DFT results

[PBEsol+SOC] VFeIrPt (space group Pmmm) (remark: doubtful): net magnetization = 0.39 μ_B/atom
[OFR2] Cr3Al (space group Fm-3m), on the lattice of Co3Al (remark: doubtful): net magnetization = 0.71 μ_B/atom
[DFT-r2SCAN] AgNi₇ (space group P4/mmm), on the lattice of AgCu7: net magnetization = 0.64 μ_B/atom
[DFT-r2SCAN] CrFeF₆ (space group R-3) (remark: not the ground state): net magnetization = 1.00 μ_B/atom
[optB86b-vdW+U] YMnFeSi2 (space group I-4m2): net magnetization = 0.55 μ_B/atom
[DFT-PBEsol] Ni₄Au (space group C2/m), on the lattice of Pt4Au: net magnetization = 0.57 μ_B/atom
[SOGGA] Fe₂Al (space group I4/mcm): net magnetization = 1.39 μ_B/atom
[DFT-HSE06] Ni₂PdO₄ (space group Cmmm) (remark: not the ground state): net magnetization = 0.57 μ_B/atom
[DFT-PBEsol] Cu2NiSiO4 (space group P2/m): net magnetization = 0.25 μ_B/atom
[DFT (LDA)] Sc₄HfTiIn₆ (space group I4/mmm): net magnetization = 0.01 μ_B/atom
[PBEsol+SOC] BaIrSiO6 (space group P312), -2% uniaxial strain along [11-20]: net magnetization = 0.03 μ_B/atom
[AM05] Li₂CrOF₅ (space group Cm): net magnetization = 0.11 μ_B/atom